Calculated properties

We ran MS-B86bl on beryllium zinc selenide (BeZn3Se4) (P-43m, #215) (-3% [001] uniaxial strain) and found that its harmonic mean of the directional hole effective masses is 0.360 mₑ, its strain energy is 5.167 meV per atom and its axial stress under uniaxial loading (tensile positive) is -2.263 GPa.

When Sr4CaCu intermetallic (P4/mmm, #123) is calculated with PBEsol, the heat of formation is 0.04 eV per atom.